DFT results

[G0W0@r2SCAN] YCd₄O(BO₃)₃ (No. 8), structure relaxed at the r²SCAN level: calculated direct band gap = 4.50 eV
[LC-ωPBE] Pb4(BO3)2(SO4) (P21/c), on the r2SCAN structure: calculated direct band gap = 9.33 eV; vs experiment: band gap = 4.03 eV (monoclinic)
[revPBE+D3] calcite-type MnCO₃ (remark: D3 may have made this false): calculated direct band gap = 2.53 eV
[r2SCANh] EuMg₂Sb₂ (No. 164): calculated direct band gap = 1.30 eV